Simulation summary

Task: estimate the B2GP-PLYP-D3(BJ)//ωB97X-D3(BJ) result for gaseous ReO (name: rhenium monoxide) (remark: a ground state's spin is unsure; lacks the spin-orbit correction).
Answer: vertical IE 8.70 eV

Task: estimate the r2SCAN meta-GGA result for an O atom (bonded to 1 In, 1 Ga and 1 Zn; 3.97 Å from the defect) at an O vacancy (charge +2; the missing O was bonded to 1 In, 1 Ga and 1 Zn; nearest metals In at 2.2 Å, Zn at 2.7 Å, Ga at 2.8 Å, Zn at 3.0 Å and Zn at 3.2 Å) in underdense amorphous InGaZnO₄ of density 5.24 g/cm³ (remark: such values missed their lab check; a learned potential made the glass).
Answer: ¹⁷O quadrupolar coupling constant C_Q 3.87 MHz and η (EFG) 0.70